DFT results

[DFT-PBEsol] YAlN2 (R-3m): lowest Γ-point phonon frequency excluding acoustic modes (imaginary reported as negative) = 168.1 cm-1, ε∞ (isotropic average) = 8.208, mean long-wavelength refractive index = 2.865, optical anisotropy Δn (ne − no) = 0.059
[RPBE] MnTiO₂Br₂, freestanding sheet (remark: doubtful: it includes the strain energy of another functional's geometry): ΔHf = -1.67 eV per atom
[PBE+U] K2Co2O3 (P21/c): highest spin magnetic moment among all atomic sites = 2.580 μB
[GFN1-xTB (tight binding)] Ga₅AlN₆ (#8): lowest Γ-point phonon frequency excluding acoustic modes (imaginary reported as negative) = 86.50 cm-1